Task: estimate the the study of adsorption in HSE06+D4 (starting from r²SCAN's structures) result for a (011)-oriented SnTi3NiMgO10 surface (space group P2/m) (slab: large).
Answer: adsorption energy of OH by HSE06+D4 1.44 eV

Task: estimate the the study of adsorption in HSE06+D4 (starting from r²SCAN's structures) result for a (100)-oriented IrSnMg2SbO8 surface (space group C2) (slab: large) (remark: at this coverage).
Answer: adsorption energy of OH by HSE06+D4 1.21 eV

Task: estimate the the study of adsorption in HSE06+D4 (starting from r²SCAN's structures) result for a (100)-oriented Pb5O8 surface (space group C2/m) (slab: large).
Answer: adsorption energy of OH by HSE06+D4 2.31 eV